Simulation summary

* Cd1 S6 Se2 Zn7 [P3m1]: hybrid DFT (HSE06) calculated smallest direct gap 2.507 eV
* Sb1 Sc1 Te3 [Cmc2₁]: HSE06+D3(BJ) calculated smallest direct gap 1.437 eV
* AlSe2 [P-1], on the lattice of AlS2: MVS calculated smallest direct gap 2.064 eV
* indium niobium oxide (InNbO₄) [P2/c], +2% biaxial strain parallel to (001), zero out-of-plane strain: DD-RSH-CAM calculated smallest direct gap 5.823 eV
* Cu2 Lu1 O2 Sc1 Se2 [P4mm], uniaxially strained by -1.5% along [110]: RS-DDH calculated smallest direct gap 2.092 eV, median optical transition energy 6.079 eV
* F3 Rn1 [P2₁/c]: HSE06+D3 calculated smallest direct gap 4.607 eV
* Sc2In2Al3N7 [Cm]: hybrid DFT (HSE06) calculated smallest direct gap 3.447 eV
* Cd4 Pb6 S5 Se4 Te1 [Pm], uniaxially strained by -4.5% along [100]: DFT (r2SCAN) calculated smallest direct gap 0.469 eV